A (10-1) slab of monoclinic Sc3Bi2Te (C2/m) was studied in r2SCAN+rVV10, where its surface energy γ equals 0.59 J/m².
A (013) slab of orthorhombic HfMnAs (Pnma) was studied in r2SCAN, where its surface energy γ equals 1.64 J/m².
Within r2SCAN, a (100) slab of monoclinic TlIn3S5 (C2/m) (remark: perhaps lowered by a distortion) is found to have a surface energy γ of 0.30 J/m².
Within r2SCAN, the (001) surface of Tm3Mg2Al (P4/mmm) is found to have a surface energy γ of 1.06 J/m².
A (110) slab of inverse spinel Mg2SnO4 (Imma) was studied in r2SCAN, where its surface energy γ equals 1.37 J/m².
Within r2SCAN, a (22-1) slab of monoclinic Li3CuMg8In4S16 (Cm) is found to have a surface energy γ of 0.51 J/m².
Within r2SCAN, a (001) slab of orthorhombic RbPdCd3 (Imma) is found to have a surface energy γ of 0.50 J/m².
The (110) surface of La2(CN2)3 (C2/c) was studied in r2SCAN, where its surface energy γ equals 0.61 J/m².
A (010) slab of orthorhombic In4Se3 (Pnnm) was studied in r2SCAN+rVV10, where its surface energy γ equals 0.38 J/m².
A (-111) slab of triclinic Sr7CaCr8O32 (P1) (nonmagnetic calculation) was studied in r2SCAN, where its surface energy γ equals 0.37 J/m².
A (102) slab of tetragonal AgCuAl2S4 (I-42m) was studied in r2SCAN, where its surface energy γ equals 0.54 J/m².
The (001) surface of Rb4ThO4 (C2/m) was studied in r2SCAN, where its surface energy γ equals 0.11 J/m².
Within r2SCAN+U, a (011) slab of orthorhombic InVO4 is found to have a surface energy γ of 0.72 J/m².
Within r2SCAN+rVV10, a (11-1) slab of monoclinic Ga2GeI8 (C2/m) is found to have a surface energy γ of 0.21 J/m².
A (100) slab of orthorhombic HfAu3 (Pmmn) was studied in r2SCAN+rVV10, where its surface energy γ equals 1.71 J/m².
A (310) slab of tetragonal Nb3B2 (P4/mbm) was studied in r2SCAN, where its surface energy γ equals 3.39 J/m².
A (111) slab of tetragonal K2C2 (I41/acd) was studied in r2SCAN, where its surface energy γ equals 0.27 J/m².
Within r2SCAN, a (001) slab of tetragonal Sc5Pd2Bi (I4/mcm) is found to have a surface energy γ of 0.96 J/m².
A (0001) slab of trigonal HfNb3Al2C2 (P3m1) was studied in r2SCAN, where its surface energy γ equals 2.23 J/m².
Within r2SCAN+rVV10, a (2-1-12) slab of trigonal MnZrI6 (P-31c) is found to have a surface energy γ of 0.22 J/m².
A (103) slab of orthorhombic TaVW (Imma) was studied in r2SCAN, where its surface energy γ equals 3.42 J/m².
The (110) surface of TcNi2 (Immm) (no spin) was studied in r2SCAN, where its surface energy γ equals 2.37 J/m².
Within r2SCAN+rVV10, the (010) surface of HgIn4Te3 (P2/c) is found to have a surface energy γ of 0.40 J/m².
A (201) slab of monoclinic Ni3SiB (C2/m) (nonmagnetic calculation) was studied in r2SCAN, where its surface energy γ equals 1.89 J/m².